Simulation summary

r²SCAN+rVV10 gives cubic GaSb(110) grown on orthorhombic Ta3N5(001) a work of separation of 0.679 J/m², a shortest distance across of 1.96 Å and an interface dipole of 0.376 eV.

r²SCAN+rVV10 predicts that orthorhombic SrSnO3(010) grown on monoclinic Al2O3(100) has a work of separation of 2.22 J/m², a shortest distance across of 1.90 Å and an interface dipole of -0.668 eV.

r²SCAN+rVV10 gives Im-3m Cs(100) on P4/mmm TiAlN2(001) [rock salt (100)] a work of separation of 0.278 J/m², a shortest distance across of 3.53 Å and a contact potential of 0.387 eV.

r²SCAN+rVV10 gives Ni(111) bonded to N-terminated TaN(10−12) (tungsten carbide type) a work of separation of 2.75 J/m², a work of adhesion (at most twice the metal's surface energy) of 2.75 J/m², a contact angle of 83.6 degrees and a spacing of 1.53 Å.

r²SCAN+rVV10 gives C2/m TaTe2(20-1) on P-3m1 SnS2(0001) (remark: this method failed a lab check: work of separation) a work of separation of 0.296 J/m².

r²SCAN+rVV10 gives hexagonal Mg(0001) grown on cubic ZnS(110) (remark: this method failed a lab check: work of separation) a work of separation of 0.718 J/m².

r²SCAN+rVV10 gives tetragonal ZnF2(110) grown on orthorhombic AlGaN2(010) [wurtzite (10-10)] a work of separation of 1.46 J/m², a shortest distance across of 1.87 Å and an interface dipole of 1.48 eV.

r²SCAN+rVV10 predicts that tetragonal PbTiO3(100) grown on cubic GaAs(110) has a work of separation of 0.655 J/m², a shortest distance across of 1.95 Å and an interface dipole of -0.270 eV.

r²SCAN+rVV10 predicts that bcc Li(110) grown on hexagonal V2AlC(0001) has a work of separation of 2.12 J/m², a shortest distance across of 2.66 Å and a contact potential of -1.67 eV.

r²SCAN+rVV10 gives tetragonal ZrO2(100) grown on rhombohedral InSe(0001), lattice match 2 a work of separation of 0.479 J/m², a shortest distance across of 3.04 Å and an interface dipole of 0.227 eV.

r²SCAN+rVV10 predicts that rock-salt MgO(100) grown on tetragonal FeGa3(001), lattice match 3 has a work of separation of 0.758 J/m², a shortest distance across of 1.96 Å and an interface dipole of -1.55 eV.

r²SCAN+rVV10 gives cubic SrF2(111) grown on cubic Cs2SnCl6(111) a work of separation of 0.291 J/m², a shortest distance across of 2.77 Å and an interface dipole of 0.616 eV.

r²SCAN+rVV10 predicts that orthorhombic NdGaO3(110) grown on monoclinic Nb2O5(100) has a work of separation of 1.77 J/m², a shortest distance across of 2.09 Å and an interface dipole of -1.79 eV.

r²SCAN+rVV10 predicts that rhombohedral Sb(0001) grown on fluorite-type HgF2(111), lattice match 3 (remark: this method failed a lab check: work of separation) has a work of separation of 0.833 J/m².

r²SCAN+rVV10 predicts that tetragonal SnO2(100) grown on tetragonal MgF2(110) has a work of separation of 0.648 J/m², a shortest distance across of 1.97 Å and an interface dipole of -0.196 eV.

r²SCAN+rVV10 predicts that hexagonal YCu5(10-10) grown on rock-salt MgO(100) (remark: this method failed a lab check: work of separation) has a work of separation of 0.794 J/m².